Task: estimate the r2SCAN result for a substitutional Tl impurity at the Al site (12-fold site) in Al5Au7 [#12] (1/15 substitution).
Answer: density of states within about 0.4 eV of the Fermi energy 0.266 states/eV per atom

Q: What does r2SCAN give for a substitutional Ga impurity at the In site in damiaoite (In2Pt) (1/16 substitution)?
A: The density of states within about 0.4 eV of the Fermi energy is 0.401 states/eV per atom.

Q: What does PBEsol give for β-B4FeO7?
A: The density of states within about 0.4 eV of the Fermi energy is 0.254 states/eV per atom, the near-EF spin polarization is -100 % and the maximum spin magnetic moment on a single atom is 3.435 Bohr magnetons.

Q: What does r²SCAN+SOC give for a neutral In vacancy (11-fold site) in ZrPtIn5 [P4/mmm] (28-atom cell)?
A: The density of states within about 0.4 eV of the Fermi energy is 0.389 states/eV per atom.

Task: estimate the HISS result for a substitutional Re impurity at the Si site in L21 Co2FeSi (1/8 substitution).
Answer: density of states within about 0.4 eV of the Fermi energy 0.116 states/eV per atom, near-EF spin polarization 93.59 %, total magnetization of the cell 51 Bohr magnetons and maximum spin magnetic moment on a single atom 3.437 Bohr magnetons

Task: estimate the LDA result for a substitutional Tl impurity at the In site in InMg9Sn2 [#123] (1/4 substitution).
Answer: density of states within about 0.4 eV of the Fermi energy 0.361 states/eV per atom

Q: What does r²SCAN+rVV10 give for a neutral Rh vacancy in Sr3Rh2Cu [R-3c] (24-atom cell)?
A: The density of states within about 0.4 eV of the Fermi energy is 0.523 states/eV per atom.

Q: What does vdW-DF-C09 give for NiPdRh4Zn6 [#139]?
A: The density of states within about 0.4 eV of the Fermi energy is 0.597 states/eV per atom.

Task: estimate the r2SCAN result for a neutral O vacancy defect (next to 2 Cr and 1 Ge) in CrGeO4 [#109] (periodic cell with 36 atoms).
Answer: density of states within about 0.4 eV of the Fermi energy 0.198 states/eV per atom, near-EF spin polarization 100 %, total magnetization of the cell 14 Bohr magnetons and maximum spin magnetic moment on a single atom 2.124 Bohr magnetons

Task: estimate the mBEEF result for Al3BaMn [#221].
Answer: density of states within about 0.4 eV of the Fermi energy 0.381 states/eV per atom

Task: estimate the HSE06 result for Cu substituting for Pt (next to 2 Pt, 4 Si, 4 Ti and 2 Zr) in ZrTiPt2Si2 [Pmc21] (1 in 8).
Answer: density of states within about 0.4 eV of the Fermi energy 0.276 states/eV per atom

Task: estimate the r2SCAN result for Ni2SrZn3 [#63].
Answer: density of states within about 0.4 eV of the Fermi energy 0.497 states/eV per atom

Task: estimate the AM05 result for Hg substituting for In in MgIn2Ga2 [P4/mbm] (1 in 12).
Answer: density of states within about 0.4 eV of the Fermi energy 0.438 states/eV per atom

Task: estimate the r²SCAN+SOC result for a substitutional Al impurity at the Ga site (next to 1 Fe and 10 Ga) in FeGa12Mn [#38] (1/24 substitution) (remark: doubtful: the cells may differ in a second way, such as a distortion that only some of them made, so their differences needn't come from the stated change).
Answer: density of states within about 0.4 eV of the Fermi energy 0.310 states/eV per atom

Task: estimate the r²SCAN+SOC result for RuV3 [#225].
Answer: density of states within about 0.4 eV of the Fermi energy 0.660 states/eV per atom

Task: estimate the PBEsol result for Ru2Ga [P21/m] (remark: doubtful: it relaxed to a cell whose proportions differ from the given one's by over 8%).
Answer: density of states within about 0.4 eV of the Fermi energy 0.792 states/eV per atom